Computed values

compound	space group	system	method	refractive index at 486 nm (for photon energies below the direct gap)	refractive-index anisotropy Δn at 486 nm (when below the direct energy gap)
Ag₂ZnP₂O₇ (silver zinc diphosphate)	P4₂/mnm, no. 136	gap: own, wavelength: 486, thickness: 500	r2SCAN with independent particles and r2SCAN's gap, at 486 nm	1.82	0.017